Computed values

r2SCAN + T-matrix and Boltzmann transport predicts that the N vacancy in zinc-blende BN (+1 charge state, 1 × 10²⁰ defects per cm³, excluding phonon scattering by free carriers) (remark: this method missed its lab check on dopants that give free carriers; the defect's scattering is probably a little low; a lower structure may have been missed; this charge state may not be the stable one) has a mode-averaged phonon-defect scattering rate at ν = 3 THz of 0.21 ns⁻¹, a mode-averaged phonon-defect scattering rate at ν = 4 THz of 0.71 ns⁻¹, a mode-averaged phonon-defect scattering rate at ν = 6 THz of 4.5 ns⁻¹, a mode-averaged phonon-defect scattering rate at ν = 8 THz of 22 ns⁻¹, a mode-averaged phonon-defect scattering rate at ν = 12 THz of 240 ns⁻¹ and a mode-averaged phonon-defect scattering rate at ν = 16 THz of 130 ns⁻¹.
r2SCAN+rVV10 gives the reaction O-H* + SiMe3(NMe2) → O-SiMe3* + HNMe2 (first ligand exchange) on AlN(10-10), outermost Al atoms each bonded to one OH, outermost N atoms each bonded to one H (0.93 nm² supercell) (remark: not checked against measurements) an energy of adsorption before reaction, with negative values for bound states of -0.75 eV, a reaction energy with both reactants and products at infinite separation of -0.94 eV, a pre-desorption reaction energy, from separated reactants to adsorbed products of -1.24 eV and a desorption energy of the gaseous product of 0.31 eV.
PBE0-D3(BJ) predicts that the gas-phase reaction Pt(acac)2 + NH3 → Pt(NH2)(acac) + Hacac (acac: acetylacetonato) (remark: not checked against measurements) has a heat of reaction at 298 K (ΔH, negative if exothermic) of 153.8 kJ mol⁻¹ and a reaction entropy at a temperature of 298 K and a pressure of 1 bar of 66 J/(mol K).
HSE06 gives the Σ11 (441)/(-2-25)[1-10] asymmetric tilt grain boundary in rock-salt MgO (remark: not checked against measurements) a work of separation of the interface of 2.24 J/m2.
r2SCAN+rVV10 predicts that one H2O molecule in amorphous Si2N2O network (most stable site in a single supercell, center 2.23 Å from the nearest unperturbed host atom, shortest guest–host distance d(H–N) = 1.69 Å) (remark: not checked against measurements; a learned potential made the glass; for the intact gas, which may also react with the glass) has a solution energy (relative to the free gas, negative if bound) of -0.75 eV and a zero-point vibrational energy (ZPVE) correction to the solution energy of 0.12 eV.
r²SCAN predicts that H trapped at a vacancy of Ti in TiC (Fm-3m) (remark: not checked against measurements; the lone vacancy reconstructs, with host C displaced off the lattice sites) has a log₁₀ cv for 50% H trapping at 100 °C (cv in vacancies per host atom) of -25.8, a log₁₀ cv for 50% H trapping at 400 °C (cv in vacancies per host atom) of -14.3 and a log₁₀ cv for 50% H trapping at 800 °C (cv in vacancies per host atom) of -9.1.
r2SCAN-D4//PBE0-D3(BJ) predicts that the gas-phase reaction SiH3(NH2) → SiH3 + NH2 (remark: not checked against measurements) has a DH_298 (bond dissociation enthalpy) of 399.6 kJ mol⁻¹.
r²SCAN gives a fluorine atom occupying an oxygen lattice site paired with a carbon atom occupying a silicon lattice site (F_O–C_Si) in α-quartz SiO2 (charge +1, C1 symmetry, local vibrational mode: the highest of 4) (remark: its lab check passed, but had no case like this) a change in harmonic wavenumber when the defect's carbon-12 atom is replaced by carbon-13 of -39.6 cm-1 and a harmonic isotopic shift on replacing ¹⁶O with ¹⁸O at a site 1.27 Å from the defect's C of -15.0 cm-1.
r2SCAN + defect scattering theory gives a fluorine atom occupying an aluminum lattice site (F_Al) in AlRh (Pm-3m) (remark: not checked against measurements; may not be converged with the cell's size) a residual resistivity increase per at.% of defects, dilute limit of 10.5 μΩ cm per at.%.
r²SCAN gives the Hf_In-H complex near the amorphous Al2O3/bixbyite In2O3(001) interface (in bixbyite In2O3, 3.7 Å from interface 1) (remark: one site in one model; not checked against measurements) a binding energy (positive if bound) relative to interstitial H 7.3 Å into the bixbyite In2O3 (Fermi level at the VBM of bixbyite In2O3) of -0.53 eV, a binding energy (positive if bound) relative to interstitial H 7.3 Å into the bixbyite In2O3 (Fermi level at mid-gap of bixbyite In2O3) of -0.53 eV and a binding energy (positive if bound) relative to interstitial H 7.3 Å into the bixbyite In2O3 (Fermi level at the CBM of bixbyite In2O3) of -0.53 eV.
ωB97M-V//ωB97X-D3(BJ) gives gaseous SiOFBr (name: bromofluorooxosilicon) an E(cation//cation) − E(cation//neutral) of -0.55 eV and an E(anion//anion) − E(anion//neutral) of -1.23 eV.
optB88-vdW//r2SCAN+rVV10 gives the reaction butanal → C4H7O* + H* (by C-H scission) on bare C54-TiSi2(001) (1.57 nm² cell) (remark: r2SCAN+rVV10 missed its lab check on barriers; other bonds change too; the adsorbed molecule has a nearly broken bond; the slab has a lower form) an Ea from the adsorbed state of 0.79 eV.